First-principles data

ZnCr2O2Se2 [Cm], neutral Cr vacancy (site 2 of 3), 28-atom cell, from the pure elements by PBEsol -> formation energy E_f 1.87 eV